First-principles data

With HSE06, we obtain for Ca2CuGe2 (C2/m) a DOS within ~0.4 eV of EF of 0.271 states/eV per atom.